formula	symmetry	system	functional	result
In3PAsSb	Imm2	-0.75% biaxial strain in the (001) plane	TPSS	energy relative to the unstrained structure 0.919 meV atom⁻¹; average in-plane stress (σ<sub>xx</sub> + σ<sub>yy</sub>)/2 (tensile > 0) -0.515 GPa
MgCdZn2O4	P3m1	+0.75% biaxial strain in the (0001) plane	GGA-PBE	energy relative to the unstrained structure 0.685 meV atom⁻¹; average in-plane stress (σ<sub>xx</sub> + σ<sub>yy</sub>)/2 (tensile > 0) 1.229 GPa
tetragonal Ge<sub>2</sub>Si	I-4m2	(001) plane strained biaxially by +2%	LDA	energy relative to the unstrained structure 7.431 meV atom⁻¹; average in-plane stress (σ<sub>xx</sub> + σ<sub>yy</sub>)/2 (tensile > 0) 2.714 GPa
2H-WSe2	P63/mmc	+2.4% biaxial strain in the (0001) plane	GFN1-xTB (tight binding)	energy relative to the unstrained structure 13.10 meV atom⁻¹; average in-plane stress (σ<sub>xx</sub> + σ<sub>yy</sub>)/2 (tensile > 0) 4.465 GPa
trigonal ordered In<sub>0.5</sub>Al<sub>0.5</sub>P	P3m1	+2% [1-100] uniaxial strain	GFN1-xTB (tight binding)	energy relative to the unstrained structure 2.307 meV atom⁻¹; longitudinal stress in uniaxial tension (+) or compression (−) 1.565 GPa
orthorhombic WTiO<sub>5</sub>	Pmn2<sub>1</sub>	(001) plane strained biaxially by -0.5%	GGA-PBEsol	energy relative to the unstrained structure 0.752 meV atom⁻¹; average in-plane stress (σ<sub>xx</sub> + σ<sub>yy</sub>)/2 (tensile > 0) -1.569 GPa
Ga4P3Sb	Amm2	+0.5% uniaxial strain along [100]	GGA-PBE	energy relative to the unstrained structure 0.167 meV atom⁻¹; longitudinal stress in uniaxial tension (+) or compression (−) 0.542 GPa
ilmenite-type MnGeO<sub>3</sub>	-	-3.6% uniaxial deformation along [0001], cell otherwise fixed	rigid-ion Morse (force field)	energy relative to the unstrained structure 11.80 meV atom⁻¹; longitudinal stress in uniaxial tension (+) or compression (−) -10.28 GPa